Calculated properties

Formula, Space group, Functional, Crystal density [g cm⁻³], Mean NN distance [angstrom], Lattice parameter along the a axis [angstrom], Lattice constant c [angstrom], Average Nb-site bond length (14 nearest neighbors) [angstrom]
Nb₃Mo₂ intermetallic, "I4/mmm, No. 139", r2SCAN, 9.233, 2.772, 3.232, 16.20, 2.992